Computed values

Crystal  Symmetry  System  Functional  Remark  Result
Sr₂V₂O₇ (strontium pyrovanadate)  C2/m, No. 12  oxygen vacancy, 2c position, (x, y, z) = (0, 0, 0.5)  DD-RSH-CAM  further charges may be stable  transition level ε(2+/+) measured down from the CBM 2.81 eV; transition level ε(+/0) measured down from the CBM 0.84 eV
ZnAu₂F₈  P2₁/c, No. 14  gold self-interstitial  r2SCAN with HSE06 band edges  further charges may be stable  transition level ε(+/0) measured down from the CBM 1.04 eV; transition level ε(0/−) measured down from the CBM 0.63 eV
K₆Si₂O₇  P2₁/c, No. 14  carbon atom occupying an oxygen lattice site, 2a (0, 0, 0)  r2SCAN with HSE06 band edges  -  transition level ε(−/2−) measured down from the CBM 0.31 eV
Lu3B5O12  Pmna  interstitial Lu  r2SCAN with HSE06 band edges  -  transition level ε(0/−) measured down from the CBM 0.37 eV
In₂AlN₃  Cmc2₁, No. 36  nitrogen self-interstitial  r2SCAN with HSE06 band edges  -  transition level ε(+/0) measured down from the CBM 0.09 eV
Ni₂Sc₂O₇  Fd-3m, No. 227  nitrogen atom occupying an oxygen lattice site, 48f (0.34, 0.12, 0.12)  r2SCAN with HSE06 band edges  -  transition level ε(0/−) measured down from the CBM 0.04 eV
Sr2Ti3O8  C2/m  Nb on Ti's site, site 4h at 0 0.27 0.5  DD-RSH-CAM  further charges may be stable  transition level ε(+/0) measured down from the CBM 1.41 eV
wolframite-type zinc tungstate  -  chlorine atom occupying an oxygen lattice site, 4g site at (0.24, 0.12, 0.6)  r2SCAN with HSE06 band edges  -  transition level ε(+/0) measured down from the CBM 0.70 eV; transition level ε(0/−) measured down from the CBM 0.66 eV